amorphous Ga-Zn mixed oxide with a molar Ga-to-Zn ratio of 1:5, O atom (bonded to 2 Ga and 1 Zn; 2.43 Å from the defect) at interstitial H (charge -1; as a hydroxyl; nearest metals Ga at 2.4 Å, Zn at 2.4 Å, Zn at 2.8 Å, Zn at 3.0 Å and Zn at 3.1 Å); DFT (r2SCAN) (remark: not checked against measurements; a learned potential made the glass; metals trap two of the electrons, and in HSE06 such forms are almost never as stable as charge +1; includes a lasting rearrangement of the glass; without the cell's charged background, about 0.2 eV higher per unit of positive charge; with the core hole its sign may differ); O 1s binding energy shift without final-state effects, relative to the O average in the defect-free film -0.20 eV; initial-state O 1s core-level binding energy shift relative to the same atom in the defect-free structure -0.21 eV
amorphous indium gallium zinc oxide with an atomic ratio of In:Ga:Zn = 3:2:1, O atom (bonded to 3 In and 1 Ga; 2.72 Å from the defect) at interstitial H (charge -1; as a hydroxyl; nearest metals Ga at 2.3 Å, Ga at 2.5 Å, In at 2.6 Å, In at 3.1 Å and In at 3.2 Å); DFT (r2SCAN) (remark: not checked against measurements; a learned potential made the glass; metals trap two of the electrons, and in HSE06 such forms are almost never as stable as charge +1; includes a lasting rearrangement of the glass; without the cell's charged background, about 0.2 eV higher per unit of positive charge; with the core hole its sign may differ); O 1s binding energy shift without final-state effects, relative to the O average in the defect-free film -0.03 eV; initial-state O 1s core-level binding energy shift relative to the same atom in the defect-free structure -0.24 eV
amorphous In-Ga mixed oxide with a molar In-to-Ga ratio of 1:5, O atom (bonded to 3 Ga; 3.14 Å from the defect) at an O vacancy (charge +2; the missing O was bonded to 1 In and 2 Ga; nearest metals Ga at 2.5 Å, In at 2.7 Å, In at 3.4 Å, Ga at 3.6 Å and Ga at 3.7 Å); DFT (r2SCAN) (remark: not checked against measurements; a learned potential made the glass; includes a lasting rearrangement of the glass; without the cell's charged background, about 0.2 eV higher per unit of positive charge; with the core hole its sign may differ); O 1s binding energy shift without final-state effects, relative to the O average in the defect-free film 0.58 eV; initial-state O 1s core-level binding energy shift relative to the same atom in the defect-free structure -0.18 eV
amorphous indium gallium zinc oxide with an atomic ratio of In:Ga:Zn = 4:1:1, O atom (bonded to 2 In, 1 Ga and 1 Zn; 3.15 Å from the defect) at interstitial H (charge -1; as H on metal; nearest metals Zn at 1.7 Å, In at 1.8 Å, Ga at 2.8 Å, In at 3.3 Å and In at 3.4 Å); DFT (r2SCAN) (remark: not checked against measurements; a learned potential made the glass; usually not the lowest form at this charge; without the cell's charged background, about 0.2 eV higher per unit of positive charge; with the core hole its sign may differ); O 1s binding energy shift without final-state effects, relative to the O average in the defect-free film 0.44 eV; initial-state O 1s core-level binding energy shift relative to the same atom in the defect-free structure 0.01 eV
amorphous indium gallium zinc oxide with an atomic ratio of In:Ga:Zn = 1:1:4, O atom (bonded to 1 Ga and 2 Zn; to 1 Ga and 3 Zn without the defect; 1.75 Å from the defect) at interstitial H (charge +1; as a hydroxyl; nearest metals Zn at 2.3 Å, Ga at 2.4 Å, Zn at 2.5 Å, Ga at 2.6 Å and Zn at 3.1 Å); DFT (r2SCAN) (remark: not checked against measurements; a learned potential made the glass; includes a lasting rearrangement of the glass; without the cell's charged background, about 0.2 eV higher per unit of positive charge; with the core hole its sign may differ); O 1s binding energy shift without final-state effects, relative to the O average in the defect-free film 0.14 eV; initial-state O 1s core-level binding energy shift relative to the same atom in the defect-free structure 0.17 eV
amorphous In-Ga mixed oxide with a molar In-to-Ga ratio of 1:2, O atom (bonded to 2 In and 1 Ga; 2.77 Å from the defect) at an O vacancy holding one H (charge -1; as H on metal; the missing O was bonded to 2 In and 1 Ga; nearest metals Ga at 1.6 Å, In at 2.4 Å, In at 2.5 Å, Ga at 3.2 Å and Ga at 3.4 Å); DFT (r2SCAN) (remark: not checked against measurements; a learned potential made the glass; metals trap two of the electrons, and in HSE06 such forms are almost never as stable as charge +1; includes a lasting rearrangement of the glass; without the cell's charged background, about 0.2 eV higher per unit of positive charge; with the core hole its sign may differ); O 1s binding energy shift without final-state effects, relative to the O average in the defect-free film -0.08 eV; initial-state O 1s core-level binding energy shift relative to the same atom in the defect-free structure 0.42 eV
amorphous In-Ga mixed oxide with a molar In-to-Ga ratio of 2:1, O atom (bonded to 4 In; 3.71 Å from the defect) at interstitial H (charge -1; as a hydroxyl; nearest metals Ga at 2.3 Å, In at 2.4 Å, In at 2.5 Å, In at 2.7 Å and In at 2.8 Å); DFT (r2SCAN) (remark: not checked against measurements; a learned potential made the glass; it may ionize in a larger cell; metals trap two of the electrons, and in HSE06 such forms are almost never as stable as charge +1; without the cell's charged background, about 0.2 eV higher per unit of positive charge; with the core hole its sign may differ); O 1s binding energy shift without final-state effects, relative to the O average in the defect-free film -0.02 eV; initial-state O 1s core-level binding energy shift relative to the same atom in the defect-free structure 0.25 eV
amorphous In-Zn mixed oxide with a molar In-to-Zn ratio of 1:5, O atom (bonded to 1 In and 4 Zn; 3.61 Å from the defect) at an O vacancy (charge 0; the missing O was bonded to 2 In and 2 Zn; nearest metals In at 1.2 Å, Zn at 2.0 Å, In at 2.5 Å, Zn at 2.7 Å and Zn at 3.6 Å); DFT (r2SCAN) (remark: not checked against measurements; a learned potential made the glass; with the core hole its sign may differ); O 1s binding energy shift without final-state effects, relative to the O average in the defect-free film 0.00 eV; initial-state O 1s core-level binding energy shift relative to the same atom in the defect-free structure -0.01 eV